DFT results

Task: estimate the RPBE result for the SmNiSb2(001) surface (#129).
Answer: adsorption energy of intact CO (RPBE) -0.66 eV